Computed values

Q: What does PET-OMat-S (machine-learned potential) give for ordered Ta0.5Nb0.5As (Imm2) (+1% biaxial strain in the (001) plane)?
A: The energy relative to the unstrained structure is 3.368 meV atom⁻¹ and the average in-plane stress (tensile positive) is 3.018 GPa.

Task: estimate the MACE-MPA-0 (machine-learned potential) result for HfCo6Ge4Si2 (P-6m2) (+2% biaxial strain in the (11-20) plane).
Answer: energy relative to the unstrained structure 11.75 meV atom⁻¹ and average in-plane stress (tensile positive) 6.999 GPa

Task: estimate the MEAM (force field) result for L10 NiFe (+3% biaxial strain in the (110) plane).
Answer: energy relative to the unstrained structure 12.46 meV atom⁻¹ and average in-plane stress (tensile positive) 5.588 GPa

Task: estimate the PBEsol result for AlGaN2 (P4/mmm) (+0.5% uniaxial strain along [110]).
Answer: energy relative to the unstrained structure 0.182 meV atom⁻¹ and uniaxial stress (tension positive) 1.405 GPa

Task: estimate the rigid-ion Morse (force field) result for ZnAl2O4 spinel (Fd-3m) (-2.4% uniaxial strain along [001], other dimensions held).
Answer: energy relative to the unstrained structure 5.043 meV atom⁻¹ and uniaxial stress (tension positive) -7.307 GPa

Q: What does MACE-MPA-0 (machine-learned potential) give for VF2 (P42/mnm) (+1% biaxial strain in the (001) plane)?
A: The energy relative to the unstrained structure is 0.832 meV atom⁻¹ and the average in-plane stress (tensile positive) is 1.015 GPa.

Task: estimate the Stillinger-Weber (force field) result for ordered ZnSe0.5Te0.5 (P3m1) (-0.5% biaxial strain in the (11-20) plane).
Answer: energy relative to the unstrained structure 0.506 meV atom⁻¹ and average in-plane stress (tensile positive) -0.642 GPa

Q: What does rev-vdW-DF2 give for MoO3 (Cmcm) (+2.4% shear strain between [100] and [001])?
A: The energy relative to the unstrained structure is 1.733 meV atom⁻¹ and the τ is 1.815 GPa.

Task: estimate the LDA result for AlBN2 (R3m) (-0.5% biaxial strain in the (0001) plane).
Answer: energy relative to the unstrained structure 0.803 meV atom⁻¹ and average in-plane stress (tensile positive) -3.079 GPa

Q: What does PET-OMAD-S+D3(BJ) (machine-learned potential) give for ScSbSeTe2 (P21/m) (-4.5% biaxial strain in the (001) plane)?
A: The energy relative to the unstrained structure is 26.14 meV atom⁻¹ and the average in-plane stress (tensile positive) is -3.636 GPa.

Q: What does revPBE give for L10 VIr (P4/mmm) (+1.5% biaxial strain in the (001) plane) (remark: doubtful)?
A: The energy relative to the unstrained structure is 7.584 meV atom⁻¹.

Q: What does PBE give for In2AlN3 (Cmc21) (+3% biaxial strain in the (001) plane, other dimensions held)?
A: The energy relative to the unstrained structure is 24.36 meV atom⁻¹ and the average in-plane stress (tensile positive) is 9.018 GPa.

Task: estimate the PET-OMAD-S (machine-learned potential) result for YNb3C3 (P-6m2) (+3% biaxial strain in the (0001) plane) (remark: doubtful: it relaxed to a cell whose proportions differ from the given one's by over 8%).
Answer: energy relative to the unstrained structure 9.727 meV atom⁻¹ and average in-plane stress (tensile positive) 5.221 GPa

Task: estimate the CHGNet 0.3.0 (machine-learned potential) result for TiNbO4 (I-4m2) (+2.4% biaxial strain in the (001) plane).
Answer: energy relative to the unstrained structure 8.491 meV atom⁻¹ and average in-plane stress (tensile positive) 4.217 GPa

Q: What does PBEsol give for ZrCuPb2 (P4/nmm) (+3.6% biaxial strain in the (001) plane) (remark: doubtful)?
A: The energy relative to the unstrained structure is 20.25 meV atom⁻¹.

Q: What does PET-OMat-S (machine-learned potential) give for a 2D slab of AlN (+0.8% biaxial strain in its plane)?
A: The energy relative to the unstrained structure is 3.417 meV atom⁻¹ and the avg. in-plane σ2D (tension > 0) is 1.585 N/m.